Computed values

[DFT (r2SCAN)] Au3Co2Nb3 in Pmma, orthorhombic: density = 12.89 g/cm³, energy above competing phases = 109 meV/atom, cohesive energy = 4.91 eV/atom, states at Fermi level = 0.55 per eV per atom
[DFT (r2SCAN)] Ir7W in Fm-3m, cubic: density = 22.13 g/cm³, energy above competing phases = 41 meV/atom, cohesive energy = 7.38 eV/atom, states at Fermi level = 0.63 per eV per atom
[HSE06+D3] Sb2S3 in P-3m1, trigonal: theoretical band gap = 0.72 eV [measured: Sb2S3 (orthorhombic, Pnma): band gap = 1.7 eV (300 K)]
[DFT (r2SCAN)] IrCo3 in R-3m, rhombohedral: largest atomic moment = 2.03 μB, magnetisation = 0.00 T, size of the spin polarisation at Fermi level = 0.00 %, lead of parallel spins over the best other order = -6 meV per magnetic atom
[DFT (r2SCAN)] Cu27Se16 in Pmm2, orthorhombic, (001) surface plane: surface energy = 0.47 J/m2
[DFT (r2SCAN)] Ba3GeO4 in P-4: density = 5.74 g/cm³, energy above competing phases = 62 meV/atom, cohesive energy = 5.19 eV/atom
[DFT (r2SCAN)] Th3As3Te in R3c, rhombohedral: shear modulus = 43 GPa, Young's modulus = 112 GPa
[DD-RSH-CAM with spin-orbit coupling] natisite-type TiLi2GeO5: theoretical excess of the least direct gap over the band gap by DD-RSH-CAM = 0.35 eV
[DFT (r2SCAN)] Ir2Nb2Ca in I4/mmm, tetragonal: density = 9.84 g/cm³, energy above competing phases = -8 meV/atom, cohesive energy = 6.39 eV/atom, states at Fermi level = 0.53 per eV per atom
[rev-vdW-DF2] α-SnS in Pnma, orthorhombic: formation energy = -0.54 eV/atom [measured: formation enthalpy = -100 kJ/mol (298 K)]
[DFT (r2SCAN)] Rh3SrO6 in P21/m, monoclinic: formation energy = -1.39 eV/atom
[DFT (r2SCAN)] ZrSi in I41/amd, tetragonal: shear modulus = 96 GPa, Young's modulus = 238 GPa
[DFT (r2SCAN)] PdTa2C in P-3m1, trigonal: formation energy = -0.54 eV/atom
[DFT (r2SCAN)] Ca4Y7Bi4NbS8 in P3m1: formation energy = -1.74 eV/atom
[DFT (r2SCAN)] ZrBaGe3O9 in P-6c2, hexagonal, neutral O vacancy: change of the net moment by a vacancy = 0.00 μB
[DFT (r2SCAN)] NbLiO2 in R3m, rhombohedral: magnetic moment = 0.00 μB/atom